Computed values

* MnCa2I6 (P-31m): r²SCAN+rVV10 largest local magnetic moment (spin contribution) 4.656 Bohr magnetons
* GeSb2Te4 (GST-124) (R3m), Co(Ge) center, 1/4 substitution: rev-vdW-DF2 cell parameter a 4.195 Å, length of lattice vector c 42.07 Å, average bond length at the dopant site (3 nearest neighbors) 2.615 Å, ΔV_atom/V_atom -3.666 %
* NbTaC2 (R3m): DFT (r2SCAN) heat of formation -0.72 eV atom⁻¹
* MnZrGe, (001)-oriented film, thickness t ≈ 14 Å (ordered-cell indices): HSEsol (remark: doubtful) work function φ 3.24 eV
* Mg3V2O8 (magnesium orthovanadate) (R-3m), Sn(V) center, 1/4 substitution: DFT (r2SCAN) substitution energy 6.22 eV
* Ti3Zr2Ge4 (P2_1/c), (0 1 0) surface, film thickness 13.8 Å: HSEsol calculated band gap 0.00 eV
* SrAuGa2Sn (Imm2): DFT (PBEsol) bulk modulus B 63 GPa
* Zr2ScBa3O9 (P-3m1), Ca(Ba) center (site 2 of 2), 1/6 substitution: TM (remark: doubtful: it includes the strain energy of another functional's geometry) substitution energy 0.90 eV